Within r2SCAN with spin–orbit coupling, Cs3AuI2 (space group Immm) is found to have an energy separation of the spin-split valence bands of 0.00 meV, a coefficient α of the SOC-induced valence-band spin splitting of 0.00 eV Å, a conduction-band spin splitting Δ_c of 0.00 meV and a coefficient α of the linear-in-k spin splitting in the conduction band of 0.00 eV Å. RbNaSrCl4 (space group P21/m) was studied in r2SCAN with spin–orbit coupling, where its energy separation of the spin-split valence bands equals 0.00 meV, its coefficient α of the SOC-induced valence-band spin splitting equals 0.00 eV Å, its conduction-band spin splitting Δ_c equals 0.00 meV and its coefficient α of the linear-in-k spin splitting in the conduction band equals 0.00 eV Å. Within r2SCAN with spin–orbit coupling, AuF2 (space group I4/mcm) is found to have an energy separation of the spin-split valence bands of 0.00 meV, a coefficient α of the SOC-induced valence-band spin splitting of 0.00 eV Å, a conduction-band spin splitting Δ_c of 0.00 meV and a coefficient α of the linear-in-k spin splitting in the conduction band of 0.00 eV Å. NH4CsF2 (space group Pnma) was studied in r2SCAN with spin–orbit coupling, where its energy separation of the spin-split valence bands equals 0.00 meV, its coefficient α of the SOC-induced valence-band spin splitting equals 0.00 eV Å, its conduction-band spin splitting Δ_c equals 0.00 meV and its coefficient α of the linear-in-k spin splitting in the conduction band equals 0.00 eV Å.